Calculated properties

Within AM05, the (010) LiNaSe$_{2}$Zn surface in C2/m (4.0 Å film) is found to have an ionization energy of 4.96 eV.
Within HSEsol+SOC, the (10$\bar{1}$0) P$_{2}$RuSc$_{6}$ surface in P$\bar{6}$2m (12.4 Å film) is found to have a work function φ of 2.79 eV.
A two-dimensional crystal of F$_{7}$In$_{3}$Se in P3m1 (1 layer) was studied in rVV10 (remark: doubtful), where its CBM depth below vacuum equals 4.88 eV.
AuLa$_{8}$Pb$_{2}$Pt$_{5}$ in Fmm2 was studied in DFT (r2SCAN), where its density ρ equals 10.12 g/cm^3, its mean nearest-neighbour distance equals 3.025 angstrom, its cell parameter a equals 8.391 angstrom, its b equals 9.220 angstrom, its c equals 22.90 angstrom and its average distance from Au to its 9 nearest neighbors equals 3.136 angstrom.
Within DFT (LDA), a two-dimensional crystal of H$_{2}$O$_{6}$P$_{2}$Zr in P$\bar{3}$ (1 layer) is found to have an ionization energy of 7.10 eV.
The (101) surface of Sc5Au4In in P4/mmm (13.2 Å film) was studied in DFT (LDA) (remark: doubtful: it includes the strain energy of another functional's geometry), where its surface energy γ equals 1.73 J m-2.
Within optB86b-vdW, As at the Si position (10-fold site) in MoSi$_{2}$ in Pnma (1 in 16) is found to have a DOS within ~0.4 eV of E$_{F}$ of 0.135 states/eV per atom.
Within rev-vdW-DF2, P at the Se position (3-fold site) in GeSb$_{2}$SeTe$_{3}$ in Pm (1 in 4) is found to have a ΔE$_{sub}$ of 1.07 eV.
the (10$\bar{1}$1) rhombohedral FHoO surface (6.4 Å film) was studied in DFT (PBEsol), where its largest local spin magnetic moment μ$_{spin}$ equals 3.855 μ_B.
Within DFT (r2SCAN), Cl substituting for F in MnTiF6 in Fm-3m (1 in 24) is found to have a ΔE$_{sub}$ of 2.41 eV.
The (100) surface of Cu2GaAsSe4 in I-42m (5.7 Å film) was studied in N12-SX, where its CBM depth below vacuum equals 5.66 eV.
IrPt2Ni3Al6 in P4mm was studied in r2SCAN+rVV10, where its DOS within ~0.4 eV of E$_{F}$ equals 0.377 states/eV per atom.
Within hybrid DFT (HSE06), the (110) surface of HfZrAg2 in P4mm (12.1 Å film) is found to have a DOS within ~0.2 eV of E$_{F}$ of 0.496 states/eV per atom.
The (100) surface of HfPd2Si2 in I4/mmm (5.8 Å film) was studied in WC (remark: doubtful: it includes the strain energy of another functional's geometry), where its surface energy γ equals 1.96 J m-2.
the (001) Au$_{2}$Pd$_{3}$Sn$_{2}$ surface in C2/m (19.6 Å film) was studied in DFT (r2SCAN), where its theoretical E$_{g}$ equals 0.00 eV.
Within mBEEF, P at the S position (site 3 of 3) in S$_{2}$Se$_{2}$SnTi in Cm (1 in 12) (remark: doubtful: it includes the strain energy of another functional's geometry) is found to have a ΔE$_{sub}$ of 1.23 eV.